Computed values

[DFT-r2SCAN] Ga10Si2O19 (space group No. 36): conduction-band effective mass = 0.35 m₀
[r2SCAN+rVV10] CsNaIn2I4 (space group P2/m): conduction-band effective mass = 0.47 m₀
[DFT-r2SCAN] SrCeS3 (strontium cerium sulfide) (space group No. 62): conduction-band effective mass = 37.00 m₀
[DFT-r2SCAN] Sr6Si2O (space group No. 14): conduction-band effective mass = 1.20 m₀
[r2SCAN+U] CoGa2TeO8 (space group Cmmm): conduction-band effective mass = 11.00 m₀
[r2SCAN+rVV10] CaMn2Sb2 (calcium manganese antimonide) (space group No. 164): conduction-band effective mass = 0.89 m₀
[r2SCAN+rVV10] GeN4H10F6 (space group No. 14): conduction-band effective mass = 1.10 m₀
[r2SCAN+rVV10] TiF4 (titanium tetrafluoride) (space group No. 15): conduction-band effective mass = 10.00 m₀
[r2SCAN+rVV10] NpNBr (space group R-3m): conduction-band effective mass = 1.20 m₀
[r2SCAN+rVV10] Sr2SiSe4 (space group Ama2): conduction-band effective mass = 0.54 m₀
[r2SCAN+rVV10] InAlTe3 (indium aluminum telluride) (space group No. 9): conduction-band effective mass = 0.30 m₀
[r2SCAN+rVV10] Pd(NO3)2 (palladium nitrate) (space group No. 14): conduction-band effective mass = 12.00 m₀
[DFT-r2SCAN] SrEu2P2O8 (space group No. 166): conduction-band effective mass = 1.60 m₀
[DFT-r2SCAN] InAsO3 (space group No. 62): conduction-band effective mass = 0.88 m₀
[DFT-r2SCAN] KPuO6As (space group No. 2): conduction-band effective mass = 12.00 m₀
[r2SCAN+rVV10] BaAg2Se2 (space group P-3m1): conduction-band effective mass = 0.16 m₀
[r2SCAN+rVV10] TlMnPuS3 (space group P21/m): conduction-band effective mass = 14.00 m₀
[r2SCAN+U] MnFeF4 (manganese iron fluoride) (space group No. 14): conduction-band effective mass = 0.53 m₀
[DFT-r2SCAN] Sr3TeO6 (strontium orthotellurate) (space group No. 148): conduction-band effective mass = 0.48 m₀
[r2SCAN+U] CoP4O12 (space group No. 2): conduction-band effective mass = 28.00 m₀
[DFT-r2SCAN] FeCu2SiS4 (space group No. 31): conduction-band effective mass = 23.00 m₀
[r2SCAN+rVV10] MnTi2S6 (manganese titanium sulfide) (space group No. 164): conduction-band effective mass = 0.76 m₀
[r2SCAN+rVV10] Ba4SbAsCl2 (space group No. 10): conduction-band effective mass = 0.46 m₀
[DFT-r2SCAN] K2TlVO4 (potassium thallium vanadium oxide) (space group No. 59): conduction-band effective mass = 1.40 m₀
[DFT-r2SCAN] V-Fe-Co-Be compound VFeCoBe (space group No. 216): conduction-band effective mass = 1.10 m₀
[DFT-r2SCAN] NaRaY(BO3)2 (space group R-3): conduction-band effective mass = 0.48 m₀
[r2SCAN+rVV10] Rb2RaBr4 (rubidium radium bromide) (space group No. 122): conduction-band effective mass = 0.32 m₀
[r2SCAN+rVV10] NaCs2AsCl6 (space group No. 225): conduction-band effective mass = 0.59 m₀
[r2SCAN+rVV10] Fr2BiInI6 (francium bismuth indium iodide) (space group No. 225): conduction-band effective mass = 0.22 m₀
[DFT-r2SCAN] LaSiP3 (space group P21/c): conduction-band effective mass = 0.52 m₀
[r2SCAN+rVV10] Cs2HoYSe4 (space group P2/m): conduction-band effective mass = 0.47 m₀
[DFT-r2SCAN] Li4OsTcO6 (lithium osmium technetium oxide) (space group No. 5): conduction-band effective mass = 17.00 m₀